r²SCAN on HSE06 geometries predicts that Cu on Zn's site next to N on O's site in wurtzite ZnO (space group P63mc) (charge -1, spin 1/2, about C3v symmetry, nucleus: Zn with 1 N at 1.92 Å and 3 O at 2.01 to 2.03 Å, 3.09 Å from the atom with the most spin, mean of 3 alike) (remark: the isotropic part lacks core polarization) has an isotropic ⁶⁷Zn hyperfine coupling a of -7.08 MHz and an axial ⁶⁷Zn hyperfine coupling b (A∥ = a + 2b) of -1.28 MHz.